Computed values

Task: estimate the LAK on r²SCAN geometries result for a Zn atom (bonded to 4 O; 2.67 Å from the defect) at an O vacancy (charge +2; the missing O was bonded to 2 In and 1 Zn; nearest metals Zn at 2.0 Å, In at 2.1 Å, In at 2.3 Å, Zn at 2.7 Å and Zn at 3.1 Å) in amorphous InGaZnO<sub>4</sub> (a-InGaZnO<sub>4</sub>) (remark: such values missed their lab check; a learned potential made the glass).
Answer: QCC C_Q for Zn-67 21.7 MHz